Simulation summary

When the first transition state in the aqueous oxidation of the Si-H bond of Si(GeH3)3-H (a cluster model of SiGe) by HO2⁻ (3 further explicit waters, etchant at 1 mol/L, multistep oxidation; at this point: Si-O forms) is calculated with ωB97M-V/SMD//B3LYP-D4, the WBI of the Si–H bond to the leaving group is 0.84, the central Si atomic charge (IAO) is 0.25 e, the charge of the departing H atom in the intrinsic atomic orbital basis is -0.22 e and the Si-O Wiberg bond order (forming bond) is 0.17.
When the intermediate in the aqueous cleavage of the Si-H bond of SiH-H on an edge of a ten-atom cage cut from silicon and capped with H, as on a (100) face (a cluster model of silicon) by HF2⁻ (3 further explicit waters, etchant at 1 mol/L, associative path; at this point: adduct) is calculated with ωB97M-V/SMD//B3LYP-D4, the WBI of the Si–H bond to the leaving group is 0.87, the central Si atomic charge (IAO) is 0.59 e, the charge of the departing H atom in the intrinsic atomic orbital basis is -0.18 e and the WBI of the newly formed Si–F bond is 0.31.
When the first transition state in the aqueous cleavage of the Si-H bond of Si(GeH3)3-H (a cluster model of SiGe) by F⁻ (3 further explicit waters, etchant at 1 mol/L, associative path; at this point: Si-F forms) is calculated with ωB97M-V/SMD//B3LYP-D4, the WBI of the Si–H bond to the leaving group is 0.94, the central Si atomic charge (IAO) is 0.31 e, the charge of the departing H atom in the intrinsic atomic orbital basis is -0.12 e and the Si-F Wiberg bond order (forming bond) is 0.14.
When the third transition state in the aqueous cleavage of the Si-H bond of Si(SiH3)F2-H (a cluster model of silicon) by HF2⁻ (3 further explicit waters, etchant at 1 mol/L, associative path; at this point: Si-H breaks and H transfer) is calculated with ωB97M-V/SMD//B3LYP-D4, the WBI of the Si–H bond to the leaving group is 0.39, the central Si atomic charge (IAO) is 1.57 e and the charge of the departing H atom in the intrinsic atomic orbital basis is -0.28 e.
We ran ωB97M-V/SMD//B3LYP-D4 on the first transition state in the aqueous cleavage of the Si-H bond of SiH(SiH3)2-H (a cluster model of silicon) by water (3 further explicit waters, in pure water, associative path; at this point: Si-O forms and 2 H transfers) and found that its WBI of the Si–H bond to the leaving group is 0.91, its central Si atomic charge (IAO) is 0.38 e, its charge of the departing H atom in the intrinsic atomic orbital basis is -0.16 e and its Si-O Wiberg bond order (forming bond) is 0.32.
We ran ωB97M-V/SMD//B3LYP-D4 on the first transition state in the aqueous cleavage of the Si-H bond of Si(SiH3)(OH)2-H (a cluster model of silicon) by water (3 further explicit waters, in pure water, associative path; at this point: Si-O forms and 2 H transfers) and found that its WBI of the Si–H bond to the leaving group is 0.73, its central Si atomic charge (IAO) is 1.27 e, its charge of the departing H atom in the intrinsic atomic orbital basis is -0.32 e and its Si-O Wiberg bond order (forming bond) is 0.48.
When the second transition state in the aqueous cleavage of the Si-H bond of Si(OSiH3)3-H (a cluster model of silicon's native oxide) by HF2⁻ (3 further explicit waters, etchant at 1 mol/L, associative path; at this point: Si-O breaks) is calculated with ωB97M-V/SMD//B3LYP-D4, the WBI of the Si–H bond to the leaving group is 0.80, the central Si atomic charge (IAO) is 1.62 e and the charge of the departing H atom in the intrinsic atomic orbital basis is -0.26 e.
When the second transition state in the aqueous cleavage of the Si-H bond of Si-H at a corner of a ten-atom cage cut from silicon and capped with H, as on a (111) face (a cluster model of silicon) by water (3 further explicit waters, in pure water, associative path; at this point: Si-H breaks and 2 H transfers) is calculated with ωB97M-V/SMD//B3LYP-D4, the WBI of the Si–H bond to the leaving group is 0.42, the central Si atomic charge (IAO) is 0.52 e and the charge of the departing H atom in the intrinsic atomic orbital basis is -0.30 e.